DFT results

a free-standing (001) film of 2 cation layers cut from polar orthorhombic (Pca21) HfO2, polar axis c, in-plane lattice relaxed, with areas as cut, bare, faces named by its polarization as cut / r2SCAN+rVV10 (remark: not checked against measurements) / total energy of the corresponding bulk phase relative to the bulk m-phase (P21/c) 44.8 meV per cation
unsupported (100) nanosheet comprising 4 cationic layers of c-ZrO2 (Fm-3m), bare / one-shot HSE06 on r2SCAN+rVV10 orbitals and geometries (remark: not checked against measurements) / total energy of the corresponding bulk phase relative to the bulk m-phase (P21/c) 174.4 meV per cation
a free-standing (011) film of 4 cation layers cut from polar orthorhombic (Pca21) Hf0.5Zr0.5O2, polar axis c, Hf and Zr in alternate planes, bare / LDA on r2SCAN+rVV10 geometries (remark: not checked against measurements) / total energy of the corresponding bulk phase relative to the bulk m-phase (P21/c) 43.3 meV per cation